Computed values

crystal; system; theory; remark; result
cubic GaAs; missing arsenic atom complexed with beryllium substituting for gallium, charge -1, spin 1/2, about Cs symmetry, nucleus: Ga with 4 As at 2.45 to 2.46 Å, 4.13 Å from the atom with the most spin, mean of 2 alike; r2SCAN on HSE06 geometries; "this charge is never the stable one; the isotropic part lacks core polarization; in a test radical the isotropic part was over 25% off the all-electron value"; "isotropic ⁶⁹Ga hyperfine coupling a 152 MHz; axial ⁶⁹Ga hyperfine coupling b (A∥ = a + 2b) 6.43 MHz"
hydroxylated (101) face of α-cristobalite SiO2 with 4.9 OH nm⁻² present as single silanols; "band of the antisymmetric N-C stretch of CH3 bonded to N (the higher in wavenumber of 2 such; 2 modes per cell) at the reacting site after the step O-H* + HfCp(NMe2)3 → O-Hf(NMe2)3* + CpH, 1.6 nm² surface cell"; rev-vdW-DF2; "not checked against measurements; the product may have lower forms"; infrared intensity (per cell, field normal to the surface) 24 km/mol